At the DFT (r2SCAN) level, the Ir2Si-terminated MnP-type IrSi(101) / 7.3 O atoms per nm² / Ir2Si-terminated MnP-type IrSi(101) junction (listed from the bottom up, close-packed rows parallel, the two leads aligned) (remark: this method missed its lab check; an idealized interface; a lower structure may exist) shows a work of separation at the weakest cut of 3.01 J/m2.